{"formula": "Sm2Be2GeO7", "sg": "P-421m", "xc": "r2SCAN shifted to the HSE06 gap", "static index of refraction (electronic only)": 1.85, "ε_inf": 3.41, "refractive index at a wavelength of 589 nm": 1.87, "double refraction at long wavelengths": 0.032, "Δn(589 nm)": 0.034, "Abbe number": 55}